Calculations on the (10-10) surface of MgSc3In2 [P-3m1] (12.9 Å film) with hybrid DFT (HSE06) yield a density of states within about 0.2 eV of the Fermi energy of 0.653 states/eV per atom.
With DFT (PBEsol), we obtain for a neutral phosphorus antisite on the rhodium site (site 2 of 2) in Rh₂LaP₂ [P3₂21] (30-atom cell, μi = μi(pure element)) a ΔEf of 2.2 eV.
With HISS, we obtain for a (112̄0)-oriented surface of GaBiO₃ [R3̄] (slab thickness = 10.3 Å) an ionization potential of 7.3 eV.
With r2SCAN+D3(BJ)-ATM, we obtain for a neutral Li interstitial in GaAlTeSe [P3m1] (48-atom cell, from the pure elements) a ΔEf of -0.1 eV.
With DFT (PBEsol), we obtain for a (110)-oriented surface of BiLi [P4/mmm] (slab thickness = 16.5 Å) (remark: doubtful) a surface energy σ of 0.4 J/m².
Calculations on nickel-site copper (site 3 of 4) in NiRu [P3m1] (25% Cu doping) with hybrid DFT (HSE06) yield a density of states within about 0.4 eV of the Fermi energy of 0.713 states/eV per atom.
Calculations on a two-dimensional (2D) nanosheet of ordered Sn₀.₆₂₅Ge₀.₃₇₅O [Pmm2] (1-layer) with TM (remark: doubtful) yield an ionization potential of 4.8 eV.
Calculations on a neutral vacant phosphorus site (next to 3 Al and 1 Ga) in Al₂GaP₂As [Cm] (36-atom cell, μi = μi(pure element)) with hybrid DFT (HSE06) (remark: doubtful: it includes the strain energy of another functional's geometry) yield a ΔEf of 4.6 eV.